First-principles data

Crystal	Case	Method	Remark	Result
a-InGaZnO4 (low density, 4.75 g/cc)	Zn atom (bonded to 4 O; 3.54 Å from the defect) at an O vacancy holding one H (charge +1; as H on metal; the missing O was bonded to 2 In, 1 Ga and 1 Zn; nearest metals Zn at 2.1 Å, Ga at 2.2 Å, In at 2.6 Å, In at 2.7 Å and Ga at 3.3 Å)	r2SCAN	not checked against measurements; a learned potential made the glass; without the cell's charged background, about 0.2 eV higher per unit of positive charge; with the core hole its sign may differ	initial-state Zn 1s binding-energy shift (relative to its element's mean in the defect-free film) -0.10 eV; initial-state Zn 1s binding-energy shift (relative to the same atom without the defect) -0.16 eV
SiO2(101) (α-cristobalite, 4.9 single silanols/nm²)	reaction O-Si(OEt)3* + H → O-Si(OEt)2(OCHMe)* + H2 (hydrogen abstraction by a radical; following O-H* + Si(OEt)4 → O-Si(OEt)3* + EtOH; the grafted Si is bonded to one O of the surface), A_cell = 1.63 nm²	transition-state theory on HSE06-D3(BJ)//r²SCAN+rVV10	not checked against measurements	log10 of the rate of crossing the barrier in s⁻¹ (from the gas at 1 Torr, per free site, 100 °C) 4.0; log10 of the rate of crossing the barrier in s⁻¹ (from the gas at 1 Torr, per free site, 200 °C) 4.3; log10 of the rate of crossing the barrier in s⁻¹ (from the gas at 1 Torr, per free site, 300 °C) 4.6; log10 of the rate of crossing the barrier in s⁻¹ (from the gas at 1 Torr, per free site, 400 °C) 4.8